{"compound": "(1 1 0) Al₅Sb₃Te₃ surface", "space_group": "Pmm2", "method": "the study of adsorption in HSE06 (starting from r²SCAN+rVV10's structures)", "ΔE_H* (HSE06) [eV]": -0.06}